Calculated properties

Compound  Symmetry  Case  Functional  Remark  Result
CoNiSi₂  -  (010) slab, about 12 Å thick (on the ordered crystal's own axes), with Pt for the outermost Co  PW91  -  mean density of states in a window of roughly ±0.2 eV centred on E_F 0.436 states/eV per atom
Be2Ir4GaAl  R-3m  -  DFT-LDA  doubtful: the average over energy may be far from the value at the Fermi level itself, and can even change the other way  mean density of states in a window of roughly ±0.4 eV centred on E_F 0.313 states/eV per atom
tetragonal MgSn₃O₄  I4mm  isolated sheet, 1 layer  vdW-DF-C09  -  energy of cleavage 0.54 J m-2
MoPt2-type VPt₂  -  (001) surface, 8.4 Å film  rev-vdW-DF2  -  vacuum work function 5.41 eV